Computed values

VK2Br6 (111) (space group Fm-3m, no. 225), film thickness 17.6 Å / HISS / net spin moment: 0.11 μB per atom
MnSr2O3F (100) (space group P4/nmm, no. 129), film thickness 3.8 Å / optB88-vdW (remark: not the ground state) / net spin moment: 0.57 μB per atom
Gd2CCl (11-20) (space group R-3m, no. 166), film thickness 7.3 Å / BEEF-vdW / net spin moment: 3.65 μB per atom
Al3CoRu2 (100) (space group P4/nmm, no. 129), film thickness 6.2 Å / HISS / net spin moment: 0.21 μB per atom
TiTa2O6 (001) (space group P42/mnm, no. 136), film thickness 4.4 Å / DFT-PBEsol / net spin moment: 0.00 μB per atom
Nb2Co7, (001) film, about 12 Å thick, with Ni for the outermost Co / WC / net spin moment: 0.54 μB per atom
In2FeS4 (101) (space group I-42m, no. 121), film thickness 4.9 Å / DFT (LDA) / net spin moment: 0.57 μB per atom
orthorhombic VGdO3 (001), film thickness 7.9 Å / DFT-PBEsol (remark: not the ground state) / net spin moment: 1.78 μB per atom